Calculated properties

langasite-type Sr3Ga3TaSi2O14 by DFT (LDA) -> calculated bandgap energy 4.2 eV
wulfenite (PbMoO4) (space group I41/a, tetragonal) by AM05 -> compression modulus 69 GPa; vs observed: bulk modulus = 64 GPa (scheelite type, high-pressure unit-cell compression)
Cs3Nb2AsSe11 (space group Cc, monoclinic) by vdW-DF3-opt2 -> ΔE_f -0.8 eV atom⁻¹
NaCl-type NdN by HSE06+D3 -> ΔE_f -1.6 eV atom⁻¹; vs observed: formation enthalpy = -1.58 eV/atom (NaCl type)
dhcp La (space group P63/mmc) by LAK -> a 3.917 angstrom, c lattice constant 12.924 angstrom; vs observed: a = 3.75 Å (hexagonal)
La3CuGeSe7 (space group P63, hexagonal) by BEEF-vdW -> ΔE_f -1.4 eV atom⁻¹
YCd4O(BO3)3 (space group Cm) by rVV10 -> calculated smallest direct gap 1.95 eV
LiNbO3-type LiTaO3 by B3LYP -> ΔE_f -3.0 eV atom⁻¹; vs observed: formation enthalpy = -1419.2 kJ/mol (hexagonal, 298 K)